Computed values

DD-PBE0 on HSE06 geometries gives a N vacancy (VN) in cubic boron nitride (charge +2, spin 1/2, about Td symmetry, nucleus: B with 4 N at 1.55 to 1.57 Å, 2.57 Å from the atom with the most spin, mean of 12 alike) (remark: the sign means little, as η is near 1) a ¹¹B nuclear quadrupole coupling eQV_zz/h of 0.36 MHz.
r2SCAN on HSE06 geometries predicts that Si-site P paired with Si-site B (PSi–BSi) in alpha-quartz silica (charge -1, spin 1/2, about C1 symmetry, nucleus: B with 4 O at 1.46 to 1.49 Å, part of the defect, 2.83 Å from the atom with the most spin) (remark: this charge is never the stable one) has a ¹¹B nuclear quadrupole coupling eQV_zz/h of 0.31 MHz and an atomic spin population (Voronoi partitioning) of -0.001 electrons.
HSE06 gives Si-site B (BSi) in β-silicon nitride (charge 0, spin 1/2, about Cs symmetry, nucleus: B with 4 N at 1.57 to 1.74 Å, part of the defect, 1.74 Å from the atom with the most spin) a ¹¹B nuclear quadrupole coupling eQV_zz/h of 1.25 MHz, an asymmetry parameter η of 0.00, an atomic spin population (Voronoi partitioning) of -0.011 electrons, an atomic s spin population ρ<sub>s</sub> (PAW sphere) of -0.003 electrons and a p contribution to the site's PAW-sphere spin magnetisation of -0.011 electrons.
HSE06 predicts that Ge-site B (BGe) in alpha-quartz germanium dioxide (charge 0, spin 1/2, about C1 symmetry, nucleus: B with 3 O at 1.37 to 1.38 Å, part of the defect, 2.53 Å from the atom with the most spin) has a ¹¹B nuclear quadrupole coupling eQV_zz/h of 3.35 MHz, an asymmetry parameter η of 0.07, an atomic spin population (Voronoi partitioning) of -0.002 electrons and a p contribution to the site's PAW-sphere spin magnetisation of -0.001 electrons.